First-principles data

Compound	System	Functional	Remark	Harmonic vibrational wavenumber ν̃ [1/cm]
α-cristobalite SiO$_{2}$(101) surface with 4.9 single silanol groups per nm²	gain peak (mostly the O-H stretch of weakly hydrogen-bonded OH bonded to Si; the lower in wavenumber of 2 such) in the infrared difference spectrum (after less before, reacting groups only, field normal to the surface, 20 cm-1 line width) of the step In-O-H* + HfCl4 → In-O-HfCl3* + HCl (earlier: InMe3 binds at O-H and loses Me as CH4, then H2O replaces the grafted group's Me with OH, releasing CH4 (twice)), computational cell 1.6 nm² in area	r2SCAN+rVV10	such values missed their lab check in r2SCAN+rVV10; the product may have lower forms	3750